Calculated properties

Within PBEsol, diffusion of the W self-interstitial along the (211) twin boundary in C11b WSi2 (remark: not checked against measurements; the defect's lowest form includes an antisite, and might come apart) is found to have a defect segregation energy with respect to bulk WSi2 (negative = bound) of -5.89 eV.